First-principles data

Compound & Space group & Case & Method & Remark & Result & expt. \\
\hline
clean TiN(100) & - & bis(tert-butylimido)bis(dimethylamido)molybdenum adsorbed on a full inhibitor layer of butanethiol (bound by BuSH → C4H9S* + ½ H2; 5.6 per nm²), less one molecule per cell,, 1.78 nm² surface unit cell & transition-state theory on r²SCAN+rVV10 & not checked against measurements; its electronic state is in doubt; the reference layer relaxed to a lower form; with estimated vibrations & base-10 logarithm of the rate constant for desorption of the intact molecule in s⁻¹ at 150 °C 12.4 & - \\
InGaZnO$_4$ in the amorphous phase & - & O atom (bonded to 2 In and 1 Ga; 3.55 Å from the defect) at an O vacancy holding one H (charge -1; as H on metal; the missing O was bonded to 2 In and 2 Zn; nearest metals In at 2.0 Å, Zn at 2.0 Å, In at 2.5 Å, Zn at 2.8 Å and Ga at 3.6 Å) & r2SCAN meta-GGA & not checked against measurements; a learned potential made the glass; it may ionize in a larger cell; metals trap two of the electrons, and in HSE06 such forms are almost never as stable as charge +1; without the cell's charged background, about 0.2 eV higher per unit of positive charge; with the core hole its sign may differ & initial-state chemical shift of the O 1s binding energy from its mean in the defect-free film 0.26 eV; initial-state O 1s core-level binding energy shift relative to the same atom in the defect-free structure 0.06 eV & - \\
the aqueous cleavage of the Si-Sn bond of SiH3-SnH3 (a cluster model of SiGeSn) by F⁻ & - & 3 further explicit waters, etchant at 1 mol/L, associative path & ωB97M-V/SMD//B3LYP-D4 & this method missed its lab check & gas-phase electronic energy component of the Gibbs free energy of activation at 25 °C -69.9 kJ/mol; implicit solvation contribution to the free energy barrier at 25 °C 82.8 kJ/mol; ΔZPE term of the free-energy barrier ΔG‡ at 25 °C -1.9 kJ/mol; thermal enthalpy correction to ΔG‡ (excluding ZPE) at 25 °C -2.6 kJ/mol; ΔG‡ − ΔH‡ at 25 °C (entropic term, −TΔS‡) 53.4 kJ/mol & - \\
WSi$_2$ & I4/mmm, #139 & C11b phase, strained along the (001) normal, no lateral cell relaxation & RPBE & past the first instability in r2SCAN & true stress at 12% elongation 33.2 GPa; true stress at 15% elongation 34.7 GPa; true stress at 16.3% elongation 35.0 GPa; true stress at 18% elongation 34.6 GPa; true stress at 21% elongation 33.4 GPa & - \\
reaction MeCpH* → (MeCp)* + H* on Sc/Si-terminated ScSi(010) (axes c < a < b) & - & MeCpH: 1-methylcyclopentadiene & optB88-vdW//rev-vdW-DF2 & not checked against measurements & ΔE$_r$ (each adsorbed species calculated separately) -1.14 eV & - \\
non-crystalline SiOCN with 11 atom % H (represented by Si$_{40}$O$_{40}$N$_{18}$C$_{10}$H$_{14}$) & - & reaction Si-C + H2O → Si-OH + H-C of one molecule with one Si-C bond, at one 1.88 Å bond picked as typical, with the attacked Si bonded to 2 O, 1 N and 1 C, and the leaving C to 4 Si at angles of 105°, 111° and 122° to the bond & PBE0-D3(BJ) on r²SCAN+rVV10 geometries & not checked against measurements; the glass is a bond-switching model & relative energy ΔE of the reactant complex (free gas + empty glass = 0) -0.34 eV & - \\
interstitial In in amorphous SiO$_2$ & - & mean over the most stable site of each cell & DD-PBE0 on r²SCAN geometries & not checked against measurements; a learned potential made the glass & (+3/+1) level relative to the valence band maximum 2.78 eV; (+1/0) level relative to the valence band maximum 7.65 eV & - \\
interstitial O in amorphous In-Zn oxide (In:Zn = 1:2) & - & at a site where it rests at charge 0 as a peroxide ion, with O bonded to Zn at 2.00 Å, Zn at 2.07 Å, In at 2.24 Å, and O bonded to In at 2.19 Å, In at 2.51 Å, Fermi level at the conduction band minimum, against ½O2 & HSE06 (relaxed in HSE06) & a learned potential made the glass; not checked against measurements, and a related check on crystals missed; one site in one model & charged-state formation energy (q = 0) 0.59 eV; charged-state formation energy (q = -2) -0.95 eV & - \\
bare Ru(0001) & - & reaction HfCp(NMe2)3 → Hf(C5H5)(NMe2)2* + NMe2* (HfCp(NMe2)3 = (cyclopentadienyl)tris(dimethylamido)hafnium) at a full inhibitor layer of ethanethiol (bound by EtSH → C2H5S* + ½ H2; 6.3 per nm²), 1.57 nm² cell & optB88-vdW//r²SCAN+rVV10 & not checked against measurements; from a constrained structure, not a true saddle & apparent activation energy relative to the separated reactants 5.09 eV; reaction barrier from the adsorbed state 5.89 eV; increase in TS energy caused by the inhibitor, relative to the uninhibited surface, each at its best site 6.80 eV & - \\
step c-[C(CH$_3$)(SiCl$_2$)CHCHCHCH](ad) → c-[C(CH$_3$)(SiCl)CHCHCHCH](ad) + Cl(ad) on the Si-terminated (011) facet of PtSi (b < a < c) & - & - & harmonic transition-state theory on optB88-vdW//rev-vdW-DF2 & the same calculation in rev-vdW-DF2 missed its lab check on barriers & log10 k$_{fwd}$ (s⁻¹) at 200 °C 7.6; log10 k$_{fwd}$ (s⁻¹) at 300 °C 8.6; log10 k$_{fwd}$ (s⁻¹) at 400 °C 9.3 & - \\
the Σ51 (117)[1-10] symmetric tilt grain boundary in bcc W & - & - & r²SCAN + Landauer transport & this method missed its lab check; may not be converged & specific resistance 1.09 fΩ m²; mean probability of electron backscattering at the interface 48.8 %; Landauer conductance per unit cross-sectional area 0.4496 ×10¹⁵ S/m² & - \\
gaseous GeH3(NEt2)⁺ & - & doublet, cation of: (diethylamino)germane & ωB97X-D3(BJ) & - & centre-to-ligand Ge–H distance 1.522 angstrom; Ge–N separation 1.948 angstrom; bond angle ∠(H–Ge–H) 115 degrees; θ$_{min}$(H–Ge–N) 102 degrees; largest angle subtended at Ge by H and N 104 degrees & - \\
diamond cubic Si & - & point defect W$_{i}$ & r²SCAN with HSE06 band edges & a lower state may be missing; spin-orbit coupling matters here, and is left out; less sure for a partly filled d or f shell & (+1/0) level relative to the valence band maximum 0.42 eV; (+1/0) level's depth below the conduction band minimum 0.72 eV & Si (Fd-3m): defect level above the valence band = 0.4 eV (for W, donor, probably interstitial), defect level above the valence band = 0.4 eV (for W, donor, interstitial W, DLTS) \\
H-terminated Si(100)-(2×1) (one H per dimer atom) vs. a-SiO$_2$ (4.1 OH/nm²) & - & initial uptake of B2H6 with no inhibitor, gas-phase precursor at a pressure of 10 Pa & transition-state theory on optB88-vdW//r²SCAN+rVV10 (no better than guessing on published processes) & r2SCAN+rVV10 missed its lab check on sticking probabilities; first steps on ideal surfaces, not a film's selectivity; one patch of a glass that a learned potential made; the slab has a lower form; this approach missed its lab check on selectivity; uptake on H-terminated Si may be too low & uptake-rate ratio of hydrogen-passivated silicon to SiO$_2$ at 400 °C (log10 scale) -3.9; uptake-rate ratio of hydrogen-passivated silicon to SiO$_2$ at 500 °C (log10 scale) -3.2; uptake-rate ratio of hydrogen-passivated silicon to SiO$_2$ at 600 °C (log10 scale) -2.6 & - \\
a-In–Ga–Zn–O with cation ratio In:Ga:Zn = 3:1:2 & - & O atom (bonded to 2 In and 1 Zn at 1.95 to 2.06 Å), pristine, quenched model 7 & LAK on r²SCAN geometries & such values missed their lab check; a learned potential made the glass & ¹⁷O quadrupolar coupling constant C_Q 4.68 MHz & - \\
formation of [Mn(C$_3$H$_4$N$_2$)(OH)(H$_2$O)$_4$]⁺ from [Mn(H$_2$O)$_6$]²⁺ and C$_3$H$_3$N$_2$⁻ with release of H$_2$O in aqueous solution & - & ligand, in any protonation state: pyrazole & PBE0-D3(BJ)/SMD//B3LYP-D4 with no outer waters & the same calculation in ωB97M-V/SMD missed its lab check; the method's mean absolute error on like measurements is 8.8 log units & log stability constant (log₁₀ K) at 25 °C 11.7 & - \\
Cl occupying the oxygen site in amorphous 1:1:2 In-Ga-Zn oxide & - & first coordination shell of the O site before defect formation: In 2.04 Å, Zn 2.07 Å, Zn 2.10 Å, In 2.17 Å & HISS & a learned potential made the glass; not checked against measurements; one site in one model; includes a lasting rearrangement of the glass & energy change on filling the oxygen vacancy from ½Cl$_2$ (charge 0 before and +1 after, Fermi level at the conduction band edge, negative if favourable) -2.04 eV; energy change on filling the oxygen vacancy from ½Cl$_2$ (charge +2 before and +1 after, Fermi level at the conduction band edge, negative if favourable) -4.10 eV & - \\
fluorinated α-Al2O3(0001), with 10.2 F per nm² & - & ligand transfer F* + Si(CH3)4 → CH3* + SiF(CH3)3, which hands CH3 to a top Al atom (originally bonded to 2 O and 2 F), 1.37 nm² cell & RPBE//r²SCAN+rVV10 & r2SCAN+rVV10 missed its lab check on barriers; a higher saddle may lie on the way; the starting site has a lower form & energy barrier from the adsorbed state 1.35 eV; E$_{TS}$ relative to the separated reactants 1.75 eV; reverse activation energy from the adsorbed products 1.24 eV; highest overall barrier between any state and a later state, with the desorption step counted 1.75 eV & - \\
a 5-atom Au cluster on Al(111) & - & unreacted with the surface & DFT (PBEsol) & the same calculation in r2SCAN+rVV10 missed its lab check; a larger cell may hold a lower, longer shape & energy of the heaped or upright form less the flat-lying form 0.67 eV & - \\
CC(O)CC(CF2)O adsorbed on Al-terminated θ-CuAl2(001) & - & - & rev-vdW-DF2 & the surface itself rearranges & d$_{min}$(C–Al), adsorbate C to surface Al 1.95 angstrom; d$_{min}$(C–Cu), adsorbate C to surface Cu 2.03 angstrom; d$_{min}$(O–Al), adsorbate O to surface Al 1.80 angstrom; maximum C–C bond distance in the adsorbate 1.50 angstrom; C-O bond length of the adsorbed species 1.34 angstrom; largest C-F bond length inside the adsorbate 1.40 angstrom & - \\
a 4-atom Ta cluster on α-cristobalite SiO2(101) with 4.9 single silanols per nm² & - & - & r²SCAN+rVV10 & this method missed its lab check; reactions weren't searched for, so a lower one may exist & energy of the surface-bond-breaking configuration relative to the lowest-energy intact configuration -4.26 eV & - \\
reaction RhCp(CO)* → Rh(CO)* + (Cp)* on Rh(211) & - & - & rev-vdW-DF2 & this method missed its lab check; the saddle has no imaginary mode on a rigid slab & E$_{TS}$ − E$_{IS}$, with the adsorbed reactant as initial state 0.36 eV & - \\
wurtzite-phase AlN (0001) layer between two grounded N-terminated MoN (0001) contacts & - & 8 cation planes thick, NiAs-type MoN strained to fit the film, abrupt single-domain model, at the interface that the polarization points toward & r²SCAN+rVV10 & not checked against measurements; an electrode reconstructed & areal number density of film Al to electrode N contacts 12.0 per nm²; shortest distance from a film aluminum atom to an electrode nitrogen atom 1.89 angstrom; avg. contact length, film Al to electrode N 1.97 angstrom; areal number density of film Al to electrode Mo contacts 8.6 per nm²; shortest distance from a film aluminum atom to an electrode molybdenum atom 3.18 angstrom; avg. contact length, film Al to electrode Mo 3.24 angstrom & - \\
wurtzite GaN & P63mc & As on N's site next to P on N's site, charge +2, C1 symmetry, local vibrational mode: the 2nd highest of 2, in a phonon gap & RPBE at r²SCAN's lattice & its lab check passed, but had no case like this & harmonic vibrational frequency 443 cm-1 & - \\
V_O with 2 N substituting for 2 adjacent O, near the amorphous Al$_2$O$_3$/amorphous InGaZnO$_4$ interface & - & 1.2 Å into the a-Al$_2$O$_3$ from interface 1 & HSE06 hybrid DFT & one site in one model; the defect moves or rebonds away from this site; includes a wider rearrangement of the stack; this method missed its lab check & (+3/0) charge transition level above the VBM of amorphous InGaZnO$_4$ 1.57 eV & - \\
Ti_Ni at the Σ5(310)[001] STGB in NiAl (CsCl structure) & - & solute coverage 1.29 atoms/nm² & PBEsol + Landauer transport & the same calculation in r2SCAN missed its lab check on pure metals' clean boundaries; what a magnetic solute adds depends strongly on the functional; the functionals differ on the solute's moment; may not be converged; its magnetic state is unsure & AR_↑ 1.92 fΩ m²; RA_↓ 1.92 fΩ m² & - \\
amorphous HfO2 with 6.7 OH per nm² & - & reaction [C4H9O3P]H* + Hf(MeCp)2Me(OMe) → [C4H9O3P]Hf(MeCp)2(OMe)* + CH4 (Hf(MeCp)2Me(OMe) = methoxo(methyl)bis(methylcyclopentadienyl)hafnium) at a full inhibitor layer of butylphosphonic acid (bound by BuPO3H2 + OH* → PC4H10O3* + H2O; 3.3 per nm²), less one molecule per cell,, 1.19 nm² cell, gas at 10 Pa & transition-state theory on optB88-vdW//r²SCAN+rVV10 & not checked against measurements; an unconfirmed saddle; one patch of a glass that a learned potential made; with estimated vibrations & Arrhenius E$_a$ of the reaction from the adsorbed state at 250 °C 1.07 eV; log10 of the first-order rate constant for reaction of the adsorbed species, in s⁻¹, at 250 °C 3.1; log10 of the reverse rate constant in s⁻¹ at 250 °C -6.1; log10 of the reactive sticking coefficient at 250 °C -2.2 & - \\
gas-phase dissociative ionization e⁻ + NHEt → CH2=NH⁺ + CH3 + 2 e⁻ & - & parent molecule: ethylaminyl radical & CCSD(T)//ωB97X-D3(BJ) & not checked against measurements & thermochemical onset at 0 K 10.72 eV & - \\
H-terminated Si$_{0.5}$Ge$_{0.5}$(100)-(2×1) (one H per dimer atom) & - & Si2H6 adsorbed, 1.22 nm² surface unit cell & r²SCAN+rVV10 & one random arrangement of the alloy & change in the cell's dipole moment on adsorption (positive if its positive end points outward) -0.02 e Å; adsorption-energy ZPE correction 0.04 eV; harmonic ΔS of adsorption at 250 °C and 1 bar -140 J/(mol K) & - \\
the aqueous reaction H2O2 + GeHF2(GeH3) → H2O + GeHF2(OGeH3) & - & undissociated molecules at 1 mol/L in pure water, no explicit solvent & LC-ωPBE-D3(BJ)/SMD//B3LYP-D4 & checked against only a few measurements & ΔG of reaction (25 °C) -366.9 kJ/mol & - \\
a-InZnO (In:Zn = 1:1) & - & In atom (bonded to 6 O; 2.34 Å from the defect) at an O vacancy (charge +2; the missing O was bonded to 4 In; nearest metals In at 2.1 Å, In at 2.3 Å, In at 2.3 Å, In at 2.6 Å and Zn at 3.0 Å) & r2SCAN meta-GGA & not checked against measurements; a learned potential made the glass; without the cell's charged background, about 0.2 eV higher per unit of positive charge; with the core hole its sign may differ & initial-state chemical shift of the In 1s binding energy from its mean in the defect-free film -0.11 eV; initial-state In 1s core-level binding energy shift relative to the same atom in the defect-free structure -0.15 eV & - \\
electron-impact dissociative attachment of SnCl$_2$(NH$_3$) gas forming SnCl(NH$_3$) and Cl⁻ & - & - & PBE0-D3(BJ)//ωB97X-D3(BJ) & not checked against measurements & thermochemical onset at 0 K 0.62 eV & - \\